[HISS] monoclinic HfO2, F incorporated on the O sublattice neighboring a H interstitial, O site type: 3 × Hf at mean 2.08 Å, spin polarization 1 μB at q = -1 and 0 μB at q = -2, metastable minimum used for q = -2 (remark: one charge is never the lowest (negative U); such values missed their lab check): lattice relaxation energy in charge state -1, starting from the relaxed structure of charge state -2 = 0.94 eV, Huang–Rhys factor S for relaxation in charge state -1 from the geometry of charge state -2 = 27, ħΩ (charge -1, -1/-2 configuration coordinate) = 28 meV, ħΩ (charge -2, -1/-2 configuration coordinate) = 28 meV